DFT results

r²SCAN run on Ba4SrGaAl5 [P-6m2, no. 187], Al_Ba (q = 0) (14-fold site), 44-atom simulation cell, with respect to the elemental phases finished: formation energy = 1.29 eV
r²SCAN run on MgCd2Hg2S5 [Imm2, no. 44], S_i (q = 0), 30-atom simulation cell, with respect to the elemental phases finished: formation energy = 1.36 eV
MACE-MPA-0 (machine-learned potential) run on Ga3NPAs [P3m1], neutral P vacancy (site 1 of 2), 48-atom cell, from the pure elements finished: formation energy = 2.33 eV
HSE run on WPt6Au [P4/mmm], neutral Pt vacancy (next to 4 Au and 8 Pt), 32-atom cell, from the pure elements (remark: doubtful: it includes the strain energy of another functional's geometry) finished: formation energy = 1.26 eV
GGA-PBEsol run on ordered W0.125Mo0.875 [R-3m, no. 166], V_Mo (q = 0) (site 1 of 3), 32-atom cell, Mo-rich growth conditions finished: formation energy = 3.01 eV
r²SCAN+SOC run on YNi2Al3 [P6/mmm, no. 191], V_Y (q = 0) (6-fold site), 36-atom simulation cell, with respect to the elemental phases finished: formation energy = 3.66 eV
r²SCAN+D3(BJ)-ATM run on Ti4V2C3N3 [P4mm, no. 99], v_V (q = 0) (next to 5 C and 1 N), 48-atom simulation cell, with respect to the elemental phases finished: formation energy = 5.08 eV
GGA-PBEsol run on Cu9ZnGa2 [P4/mmm, no. 123], Zn_Ga (q = 0), 48-atom simulation cell, with respect to the elemental phases finished: formation energy = 0.12 eV